First-principles data

Within r2SCAN meta-GGA, Mo substituting for Ta in C15 TaV2 (Fd-3m) (1 in 8) is found to have a lattice constant a of 7.093 Å, a mean distance from the doped site to its 16 nearest neighbours of 2.967 Å and a change in volume per atom of -0.673 %.

In5GaP6 (P3m1) was studied in GGA-PBE, where its lattice constant a equals 4.163 Å and its lattice constant c equals 20.40 Å.

Within PBE+D3(BJ), As substituting for Se in HfTiS2Se2 (P2/m) (12.5% As) is found to have a lattice constant a of 5.797 Å, a lattice constant b of 3.517 Å, a lattice constant c of 6.140 Å, a mean distance from the doped site to its 3 nearest neighbours of 2.608 Å and a change in volume per atom of -1.442 %.

Ga3AlAs4 (I222) (under +0.5% of biaxial strain in the (100) plane) was studied in GGA-PBEsol (remark: doubtful), where its lattice constant a equals 5.662 Å.

Within GGA-PBEsol, PtNiSi₂ (P4mm, #99) is found to have a lattice constant a of 3.266 Å and a lattice constant c of 4.848 Å.

InAlP₂ (P3m1, #156) was studied in GGA-PBEsol, where its lattice constant a equals 3.999 Å and its lattice constant c equals 6.585 Å.

Within GGA-PBEsol, As incorporated on the Te sublattice in CdTe (P3m1, #156) (1 in 18) is found to have a lattice constant a of 4.562 Å, a lattice constant c of 7.495 Å, a mean distance from the doped site to its 4 nearest neighbours of 2.580 Å and a change in volume per atom of -1.352 %.

TiMo₂RuN₂ (Imm2, #44) was studied in GGA-PBEsol, where its lattice constant a equals 4.173 Å, its lattice constant b equals 4.179 Å and its lattice constant c equals 7.938 Å.

Within rev-vdW-DF2, Ge₂SSe (Pmc2₁, #26) is found to have a lattice constant a of 3.787 Å, a lattice constant b of 4.352 Å, a lattice constant c of 10.78 Å, a density of 4.794 g/cm³, a mean distance to the nearest neighbour of 2.487 Å and a mean spacing of the layers of 5.388 Å.

Within GGA-PBEsol, IrCo₆ (R-3, #148) is found to have a lattice constant a of 6.596 Å, a lattice constant c of 6.101 Å, a density of 11.83 g/cm³, a mean distance to the nearest neighbour of 2.453 Å and a shortest distance between two atoms of 2.444 Å.

Within GGA-PBE, GaAl₃N₄ (R-3m, #166) is found to have a lattice constant a of 2.914 Å, a lattice constant c of 28.58 Å, a density of 4.900 g/cm³, a mean distance to the nearest neighbour of 2.051 Å and a shortest distance between two atoms of 2.038 Å.

Within GGA-PBEsol, SnSiGe2 (R3m) is found to have a lattice constant a of 4.118 Å and a lattice constant c of 40.49 Å.

Within PBE+D3(BJ), Mo₂S₃Se (P-3m1, #164) is found to have a lattice constant a of 3.179 Å and a lattice constant c of 24.49 Å.

Ga incorporated on the Ge sublattice in β-MoGe₂ (1 in 18) was studied in GGA-PBE, where its lattice constant a equals 3.331 Å, its lattice constant c equals 8.296 Å, its mean distance from the doped site to its 10 nearest neighbours equals 2.748 Å and its change in volume per atom equals -0.010 %.

SrPbTi₂O₆ (P4mm, #99) was studied in GGA-PBE, where its lattice constant a equals 3.928 Å and its lattice constant c equals 8.184 Å.

Measurements on ZnAl2O4 (Fd-3m) find a = 8.09 Å (spinel). Within GGA-PBEsol, ZnAl₂O₄ spinel is found to have a lattice constant a of 8.098 Å.